formula; space group; system; functional; remark; result
V_Si on Pd2Si(10-11) (Fe2P prototype, Pd termination); -; unreconstructed surface, lowest-energy termination; PBEsol + transition-state theory with r2SCAN vibrations; "the same calculation in r2SCAN missed its lab check on pure metals' adatoms; the vibrations may not be converged with the k-points; a lower path may exist; a lower form of the defect may exist; the crystal distorts easily, so it may depend on the cell; may be far off, as the crystal is nearly unstable"; "log10 of the defect diffusion coefficient along [010] in cm²/s at 300 °C -13.8; log10 of the surface mass-transport diffusivity δD (cm³/s) at 100 °C along [010], stoichiometric crystal -34.5; log10 of the surface mass-transport diffusivity δD (cm³/s) at 300 °C along [010], stoichiometric crystal -25.4; log10 of the surface mass-transport diffusivity δD (cm³/s) at 400 °C along [010], stoichiometric crystal -22.8"
orthorhombic Ru2 Si1; Pnma; substitutional Si on the Ru sublattice paired with a single Ru vacancy; PBEsol + transition-state theory with r2SCAN vibrations; "the same calculation in r2SCAN missed its lab check on diffusion in compounds; a lower path may exist"; log10(D_defect,b / cm² s⁻¹) at 300 °C -16.0